monoclinic HfO2 (P21/c), La on Hf's site next to a vacancy of O, on the O site with 3 Hf neighbours at a mean 2.08 Å, net spin 1 μB at charge 0 and 0 μB at charge -1 by DFT-HSE06 -> mass-weighted atomic displacement between the relaxed 0 and -1 charge states 2.82 amu^½ Å, max. atomic displacement, 0/-1 0.16 Å
diamond cubic Si (Fd-3m), Al on Si's site next to Au on Si's site, net spin 1 μB at charge -1 and 0 μB at charge -2 by DD-r²SCAN -> mass-weighted atomic displacement between the relaxed -1 and -2 charge states 2.17 amu^½ Å, max. atomic displacement, -1/-2 0.11 Å
β-silicon nitride (P6$_3$/m), $\mathrm{Se_{N}}$, N site, CN = 3 (Si), d$_{avg}$ = 1.74 Å, M = 0 μB (q = +1), 1 μB (q = 0), metastable at q = 0 by DFT-r2SCAN (remark: one charge is never the lowest (negative U)) -> mass-weighted atomic displacement between the relaxed +1 and 0 charge states 2.07 amu^½ Å, max. atomic displacement, +1/0 0.21 Å
monoclinic ZrO2 (P21/c), Os on Zr's site, net spin 3 μB at charge +1 and 2 μB at charge 0 by DFT-HSE06 -> mass-weighted atomic displacement between the relaxed +1 and 0 charge states 1.42 amu^½ Å, max. atomic displacement, +1/0 0.13 Å
beta-gallium oxide (C2/m), $\mathrm{Fe_{Ga}}$, at the Ga site with 6 O neighbors (average distance 2.00 Å), spin moment 5 μB in the 0 charge state and 4 μB in the -1 charge state by HISS (remark: this level is far from its measurements) -> mass-weighted atomic displacement between the relaxed 0 and -1 charge states 1.45 amu^½ Å, max. atomic displacement, 0/-1 0.14 Å
wurtzite gallium nitride, $\mathrm{Ir_{Ga}}$, spin state with total moment 1 μB for defect charge +1 and 2 μB for defect charge 0 by DFT-HSE06 -> mass-weighted atomic displacement between the relaxed +1 and 0 charge states 1.63 amu^½ Å, max. atomic displacement, +1/0 0.15 Å
As_2O≡Ga• centre near the interface of Al$_2$O$_3$ on Ga-terminated GaAs(001), 0.7 Å from interface 1 into the GaAs, whose upper (001) face is cation-terminated and abuts Al$_2$O$_3$ by DFT-HSE06 (remark: one site in one model; this method failed its lab check on Si and SiC; includes rebonding) -> ΔQ between the relaxed geometries of charge states +1 and -1 15.7 amu^½ Å
4H-silicon carbide (P6$_3$mc), nearest-neighbor $\mathrm{C_{Si}}$–$\mathrm{H_{i}}$ pair, at the h site of Si, total magnetic moment 0 μ_B for q = +1 and 1 μ_B for q = 0, metastable configuration for q = +1 by DD-r²SCAN -> mass-weighted atomic displacement between the relaxed +1 and 0 charge states 0.59 amu^½ Å, max. atomic displacement, +1/0 0.06 Å
In_Hf near the a-HfO$_2$/a-InGaZn$_4$O$_7$ interface, d = 0.7 Å from interface 1 into a-HfO$_2$, local coordination 5 × O by DFT-HSE06 (remark: one site in one model; a metastable level; this method missed its lab check; includes rebonding) -> ΔQ between the relaxed geometries of charge states +1 and 0 15.6 amu^½ Å
V_O near the SiO$_2$/4H-SiC(1$\bar{1}$00) interface, d = 4.6 Å from interface 2 into a-SiO$_2$, local coordination 2 × Si by DFT-HSE06 (remark: one site in one model; this method missed its lab check; includes rebonding) -> ΔQ between the relaxed geometries of charge states +1 and 0 19.1 amu^½ Å
alpha-quartz silica, $\mathrm{Na_{i}}$, overall spin moment 1 μB when the defect charge is 0, 0 μB when it is -1, metastable arrangement when it is 0 by DD-r²SCAN (remark: one charge is never the lowest (negative U)) -> mass-weighted atomic displacement between the relaxed 0 and -1 charge states 8.05 amu^½ Å, max. atomic displacement, 0/-1 0.55 Å
interstitial-type H defect near the boundary of non-crystalline HfO$_2$ on non-crystalline In$_2$O$_3$, within amorphous In$_2$O$_3$, 1.7 Å off interface 2, attached to 1 O in charge state q = +1, to 2 In in charge state q = -1 by DFT-HSE06 (remark: one site in one model; one charge is only metastable; this method missed its lab check; includes rebonding) -> ΔQ between the relaxed geometries of charge states +1 and -1 16.8 amu^½ Å
MgO (Fm-3m), S on O's site, net spin 1 μB at charge +1 and 0 μB at charge 0 by DFT-HSE06 -> mass-weighted atomic displacement between the relaxed +1 and 0 charge states 1.21 amu^½ Å, max. atomic displacement, +1/0 0.12 Å
HZO (Pc), $\mathrm{Mn_{Hf}}$, spin state with total moment 3 μB for defect charge 0 and 4 μB for defect charge -1 by HISS -> mass-weighted atomic displacement between the relaxed 0 and -1 charge states 2.90 amu^½ Å, max. atomic displacement, 0/-1 0.35 Å
wurtzite aluminum nitride, $\mathrm{V_{Al}}$, overall spin moment 1 μB when the defect charge is -2, 0 μB when it is -3, metastable arrangement when it is -2 by DFT-HSE06 -> mass-weighted atomic displacement between the relaxed -2 and -3 charge states 1.32 amu^½ Å, max. atomic displacement, -2/-3 0.13 Å
alpha-alumina (R$\bar{3}$c), $\mathrm{S_{O}}$, overall spin moment 1 μB when the defect charge is +3, 0 μB when it is +2, metastable arrangement when it is +3 by DFT-r2SCAN (remark: one charge is never the lowest (negative U); one charge would lose its carrier to a band) -> mass-weighted atomic displacement between the relaxed +3 and +2 charge states 2.24 amu^½ Å, max. atomic displacement, +3/+2 0.29 Å
interstitial H near the interface of SiO$_2$ on Si$_{0.75}$Ge$_{0.25}$(110) strained to Si, Si$_{0.75}$Ge$_{0.25}$, 0.1 Å from interface 2, bonding to Si: 2 at charge +1, 1 at charge -1 by DFT-HSE06 (remark: one site in one model; its depth differs with its charge; this method missed its lab check; includes rebonding) -> ΔQ between the relaxed geometries of charge states +1 and -1 7.0 amu^½ Å
zinc-blende GaP (F-43m), Ru on Ga's site, net spin 0 μB at charge +1 and 1 μB at charge 0 by DFT-HSE06 -> mass-weighted atomic displacement between the relaxed +1 and 0 charge states 2.11 amu^½ Å, max. atomic displacement, +1/0 0.14 Å
zinc-blende InP (F-43m), Ir on In's site, net spin 0 μB at charge +2 and 1 μB at charge +1 by DFT-HSE06 -> mass-weighted atomic displacement between the relaxed +2 and +1 charge states 2.46 amu^½ Å, max. atomic displacement, +2/+1 0.12 Å
diamond-cubic germanium (Fd$\bar{3}$m), nearest-neighbor $\mathrm{C_{Ge}}$–$\mathrm{V_{Ge}}$ pair, spin state with total moment 0 μB for defect charge 0 and 1 μB for defect charge -1 by DFT-HSE06 (remark: the spin is unsure; may be a broken-symmetry spin state) -> mass-weighted atomic displacement between the relaxed 0 and -1 charge states 3.04 amu^½ Å, max. atomic displacement, 0/-1 0.23 Å
zinc-blende SiGe, nearest-neighbor $\mathrm{B_{Ge}}$–$\mathrm{V_{Si}}$ pair, ordered-alloy cell, N↑ − N↓ equivalent to 2 μB with defect charge -1 and 1 μB with defect charge -2 by DD-r²SCAN (remark: the spin is unsure; the pair isn't bound at some charges) -> mass-weighted atomic displacement between the relaxed -1 and -2 charge states 2.63 amu^½ Å, max. atomic displacement, -1/-2 0.14 Å
an O vacancy near the interface of amorphous SiO2 on monolayer MoS2, 2.7 Å into the amorphous SiO2 from interface 1, at a site bonded to 2 Si by HSE06+D3(BJ) (remark: one site in one model; a metastable level; not converged with the cell's size; this method missed its lab check; includes rebonding) -> ΔQ between the relaxed geometries of charge states +2 and +1 19.8 amu^½ Å
wurtzite ZnO (P63mc), interstitial N, net spin 1 μB at charge +2 and 2 μB at charge +1, in a metastable form at charge +2 by DFT-HSE06 (remark: one charge is never the lowest (negative U)) -> mass-weighted atomic displacement between the relaxed +2 and +1 charge states 3.98 amu^½ Å, max. atomic displacement, +2/+1 0.29 Å
hafnon (hafnium silicate), $\mathrm{V_{Hf}}$, spin state with total moment 1 μB for defect charge -3 and 0 μB for defect charge -4 by DD-r²SCAN (remark: one charge is never the lowest (negative U)) -> mass-weighted atomic displacement between the relaxed -3 and -4 charge states 2.70 amu^½ Å, max. atomic displacement, -3/-4 0.18 Å